CrRu₃Si₂(0001) surface in P-3m1, trigonal
functional: r2SCAN
work function: 4.43 eV

Ta₃W(104) surface in P4/nmm, tetragonal
functional: r2SCAN
work function: 4.87 eV

iron ditelluride(001) surface in C2/m, monoclinic
functional: r²SCAN+rVV10
work function: 4.98 eV

InMn₃Pd₄(210) surface in Pmma, orthorhombic
functional: r2SCAN
work function: 4.20 eV

C₂NbV₂(01-15) surface in R-3m, rhombohedral
functional: r2SCAN
work function: 4.14 eV

As₂CoCrTi₂(10-1) surface in P2₁/m, monoclinic
functional: r²SCAN+rVV10
work function: 3.97 eV

BaBi₂O₅(010) surface in Cmcm, orthorhombic
functional: r2SCAN
work function: 4.65 eV

Hf2Ni9Ge in P4/mmm, (113) surface, no spin
functional: r2SCAN
work function: 4.74 eV